Formula  Case  Functional  Remark  Result
a-InGaZnO (In:Ga:Zn = 2:3:1)  Ga atom (neighbours O at 1.82, 1.86 and 1.87 Å; nearest metal Zn at 2.97 Å; 1.9 Å from the defect) with the most spin in its sphere at an O vacancy holding one H (charge 0; as H on metal; the missing O was bonded to 1 In, 2 Ga and 1 Zn; nearest metals Ga at 1.9 Å, Zn at 2.1 Å, Ga at 2.5 Å, In at 2.7 Å and Ga at 3.3 Å)  HSE06 on r2SCAN geometries  a learned potential made the glass; it may ionize in a larger cell; this form is never the stable one in HSE06  net s spin on the atom (in its PAW sphere) 0.083 electrons; net p spin on the atom (in its PAW sphere) 0.070 electrons; net d spin on the atom (in its PAW sphere) 0.016 electrons
amorphous Ga-Zn-O with Ga:Zn = 1:2  Ga atom (neighbours O at 1.85, 1.89, 2.04 and 2.12 Å; H at 1.68 Å; nearest metal Zn at 2.92 Å; 1.68 Å from the defect) at an O vacancy holding one H (charge 0; as H on metal; the missing O was bonded to 1 Ga and 3 Zn; nearest metals Ga at 2.0 Å, Zn at 2.0 Å, Zn at 2.5 Å, Zn at 2.5 Å and Zn at 2.8 Å)  r2SCAN meta-GGA  a learned potential made the glass; this form is never the stable one in HSE06  net s spin on the atom (in its PAW sphere) 0.002 electrons; net p spin on the atom (in its PAW sphere) 0.004 electrons; net d spin on the atom (in its PAW sphere) 0.002 electrons
amorphous Ga-Zn oxide (Ga:Zn = 5:1)  Zn atom (neighbours O at 1.93, 1.99, 2.00, 2.18 and 2.33 Å; nearest metal Ga at 2.97 Å; 5.13 Å from the defect) at an O vacancy (charge +1; the missing O was bonded to 3 Ga; nearest metals Ga at 1.9 Å, Ga at 2.1 Å, Ga at 2.9 Å, Ga at 3.0 Å and Zn at 3.5 Å)  r2SCAN meta-GGA  a learned potential made the glass; this form is never the stable one in HSE06  net s spin on the atom (in its PAW sphere) 0.003 electrons; net p spin on the atom (in its PAW sphere) 0.002 electrons; net d spin on the atom (in its PAW sphere) 0.002 electrons
amorphous In-Ga-Zn oxide (In:Ga:Zn = 1:1:2)  Zn atom (neighbours O at 1.94, 2.01, 2.04 and 2.07 Å; nearest metal Zn at 2.89 Å; 5.28 Å from the defect) at an O vacancy (charge +1; the missing O was bonded to 2 Ga and 1 Zn; nearest metals Ga at 1.9 Å, Zn at 2.3 Å, Ga at 2.4 Å, Zn at 3.1 Å and Ga at 3.5 Å)  r2SCAN meta-GGA  a learned potential made the glass; this form is never the stable one in HSE06  net s spin on the atom (in its PAW sphere) 0.006 electrons; net p spin on the atom (in its PAW sphere) 0.004 electrons; net d spin on the atom (in its PAW sphere) 0.001 electrons
a-InGaZnO (In:Ga:Zn = 4:1:1)  Ga atom (neighbours O at 1.83, 1.90 and 1.94 Å; nearest metal In at 2.66 Å; 3.15 Å from the defect) with the most spin in its sphere at an O vacancy holding one H (charge 0; as H on metal; the missing O was bonded to 3 In; nearest metals In at 1.9 Å, In at 2.3 Å, In at 2.8 Å, In at 3.1 Å and Ga at 3.1 Å)  HSE06 on r2SCAN geometries  a learned potential made the glass; the structure isn't a minimum in HSE06; this form is never the stable one in HSE06  net s spin on the atom (in its PAW sphere) 0.055 electrons; net p spin on the atom (in its PAW sphere) 0.074 electrons; net d spin on the atom (in its PAW sphere) 0.026 electrons
a-InGaZnO (In:Ga:Zn = 1:2:1)  O atom (neighbours Ga at 1.84 Å (which has 3 O), Ga at 1.86 Å (4 O), Zn at 2.05 Å (5 O); 2.75 Å from the defect) at an O vacancy holding one H (charge 0; as H on metal; the missing O was bonded to 2 Ga and 1 Zn; nearest metals Ga at 1.7 Å, Ga at 1.9 Å, Zn at 2.6 Å, Ga at 3.0 Å and Ga at 3.2 Å)  LAK on r2SCAN geometries  a learned potential made the glass; it may ionize in a larger cell; this form is never the stable one in HSE06  net s spin on the atom (in its PAW sphere) 0.005 electrons; net p spin on the atom (in its PAW sphere) 0.053 electrons
InGaZnO4 in the amorphous state  Ga atom (neighbours O at 1.83, 1.89 and 1.94 Å; nearest metal Zn at 2.87 Å; 1.92 Å from the defect) with the most spin in its sphere at an O vacancy holding one H (charge 0; as H on metal; the missing O was bonded to 1 Ga and 2 Zn; nearest metals Ga at 1.9 Å, Zn at 1.9 Å, Zn at 2.2 Å, Zn at 3.4 Å and Ga at 3.8 Å)  HSE06 on r2SCAN geometries  a learned potential made the glass; it may ionize in a larger cell; this form is never the stable one in HSE06  net s spin on the atom (in its PAW sphere) 0.188 electrons; net p spin on the atom (in its PAW sphere) 0.112 electrons; net d spin on the atom (in its PAW sphere) 0.001 electrons
a-InGaZnO (In:Ga:Zn = 2:1:2)  O atom (neighbours In at 2.05 Å (which has 5 O), In at 2.07 Å (3 O), In at 2.19 Å (5 O); 2.92 Å from the defect) at an O vacancy with one H 3.3 Å away (charge 0; as H on metal; the missing O was bonded to 1 In, 1 Ga and 1 Zn; the metals nearest to the vacant site are In at 1.7 Å, Zn at 2.1 Å, In at 2.2 Å, Ga at 3.4 Å and In at 3.5 Å)  HSE06 on r2SCAN geometries  a learned potential made the glass; this form is never the stable one in HSE06  net s spin on the atom (in its PAW sphere) 0.004 electrons; net p spin on the atom (in its PAW sphere) 0.077 electrons
amorphous In-Ga-O with In:Ga = 1:2  H atom (neighbours Ga at 1.54 Å (which has 3 O), Ga at 2.08 Å (4 O); nearest O at 2.28 and 2.47 Å) at an O vacancy with one H 3.7 Å away (charge 0; as H on metal; the missing O was bonded to 3 Ga; the metals nearest to the vacant site are Ga at 1.7 Å, In at 2.2 Å, In at 2.3 Å, In at 3.0 Å and Ga at 3.4 Å)  LAK on r2SCAN geometries  a learned potential made the glass; this form is never the stable one in HSE06  net s spin on the atom (in its PAW sphere) 0.003 electrons
amorphous In-Ga-O with In:Ga = 1:5  Ga atom (neighbours O at 1.78, 1.83 and 1.90 Å; nearest metal Ga at 3.19 Å; 1.88 Å from the defect) at an O vacancy (charge +1; the missing O was bonded to 3 Ga; nearest metals Ga at 1.9 Å, Ga at 2.0 Å, Ga at 2.4 Å, Ga at 2.9 Å and In at 3.7 Å)  r2SCAN meta-GGA  a learned potential made the glass; this form is never the stable one in HSE06  net s spin on the atom (in its PAW sphere) 0.034 electrons; net p spin on the atom (in its PAW sphere) 0.053 electrons; net d spin on the atom (in its PAW sphere) 0.013 electrons
amorphous Ga-Zn-O with Ga:Zn = 1:1  Ga atom (neighbours O at 1.84, 1.85 and 1.89 Å; nearest metal Zn at 2.94 Å; 1.62 Å from the defect) with the most spin in its sphere at an O vacancy with one H 3.2 Å away (charge 0; as H on metal; the missing O was bonded to 2 Ga and 1 Zn; the metals nearest to the vacant site are Ga at 1.6 Å, Zn at 1.7 Å, Zn at 2.6 Å, Ga at 3.1 Å and Ga at 3.2 Å)  LAK on r2SCAN geometries  a learned potential made the glass; this form is never the stable one in HSE06  net s spin on the atom (in its PAW sphere) 0.104 electrons; net p spin on the atom (in its PAW sphere) 0.117 electrons; net d spin on the atom (in its PAW sphere) 0.005 electrons
a-InGaZnO (In:Ga:Zn = 1:3:6)  Ga atom (neighbours O at 1.86, 1.90, 1.91 and 2.17 Å; nearest metal Zn at 2.82 Å; 1.83 Å from the defect) at an O vacancy with one H 2.4 Å away (charge 0; as H on metal; the missing O was bonded to 1 Ga and 2 Zn; the metals nearest to the vacant site are Zn at 1.6 Å, Ga at 1.8 Å, Ga at 2.7 Å, Zn at 2.9 Å and Zn at 3.4 Å)  r2SCAN meta-GGA  a learned potential made the glass; this form is never the stable one in HSE06  net s spin on the atom (in its PAW sphere) 0.054 electrons; net p spin on the atom (in its PAW sphere) 0.054 electrons; net d spin on the atom (in its PAW sphere) 0.010 electrons
a-InGaZnO (In:Ga:Zn = 2:1:3)  In atom (neighbours O at 2.20, 2.20, 2.24, 2.28 and 2.37 Å; nearest metal Zn at 2.99 Å; 2.13 Å from the defect) with the most spin in its sphere at an O vacancy with one H 2.9 Å away (charge 0; as H on metal; the missing O was bonded to 3 In; the metals nearest to the vacant site are In at 2.1 Å, In at 2.5 Å, In at 2.6 Å, Ga at 2.7 Å and Ga at 3.1 Å)  LAK on r2SCAN geometries  a learned potential made the glass; the structure isn't a minimum in HSE06; it may ionize in a larger cell; this form is never the stable one in HSE06  net s spin on the atom (in its PAW sphere) 0.161 electrons; net p spin on the atom (in its PAW sphere) 0.074 electrons; net d spin on the atom (in its PAW sphere) -0.001 electrons
amorphous Ga2O3  Ga atom (neighbours O at 1.86, 1.88, 1.88 and 1.90 Å; nearest metal Ga at 2.89 Å; 4.12 Å from the defect) at an O vacancy with one H 2.1 Å away (charge 0; as H on metal; the missing O was bonded to 2 Ga; the metals nearest to the vacant site are Ga at 1.2 Å, Ga at 2.2 Å, Ga at 3.2 Å, Ga at 3.5 Å and Ga at 3.5 Å)  r2SCAN meta-GGA  a learned potential made the glass; this form is never the stable one in HSE06  net s spin on the atom (in its PAW sphere) 0.005 electrons; net p spin on the atom (in its PAW sphere) 0.004 electrons; net d spin on the atom (in its PAW sphere) 0.000 electrons
amorphous Ga-Zn oxide (Ga:Zn = 2:1)  Ga atom (neighbours O at 1.82, 1.85 and 1.88 Å; nearest metal Ga at 2.91 Å; 1.63 Å from the defect) with the most spin in its sphere at an O vacancy (charge +1; the missing O was bonded to 3 Ga; nearest metals Ga at 1.6 Å, Ga at 2.1 Å, Ga at 2.2 Å, Ga at 3.1 Å and Zn at 3.3 Å)  HSE06 on r2SCAN geometries  a learned potential made the glass; this form is never the stable one in HSE06  net s spin on the atom (in its PAW sphere) 0.117 electrons; net p spin on the atom (in its PAW sphere) 0.126 electrons; net d spin on the atom (in its PAW sphere) 0.007 electrons
amorphous In-Ga oxide (In:Ga = 2:1)  Ga atom (neighbours O at 1.83, 1.85 and 1.87 Å; nearest metal In at 3.09 Å; 1.83 Å from the defect) with the most spin in its sphere at an O vacancy (charge +1; the missing O was bonded to 2 In and 1 Ga; nearest metals Ga at 1.8 Å, In at 2.1 Å, In at 2.3 Å, In at 3.2 Å and Ga at 3.3 Å)  HSE06 on r2SCAN geometries  a learned potential made the glass; the structure isn't a minimum in HSE06; it may ionize in a larger cell; this form is never the stable one in HSE06  net s spin on the atom (in its PAW sphere) 0.079 electrons; net p spin on the atom (in its PAW sphere) 0.064 electrons; net d spin on the atom (in its PAW sphere) 0.012 electrons